Computed values

Formula & Space group & System & Functional & DOS within ~0.4 eV of E_F [states/eV per atom] \\
\hline
Ag4SnBi & F-43m & Sb substituting for Bi, 1 in 4 & hybrid DFT (HSE06) & 0.302 \\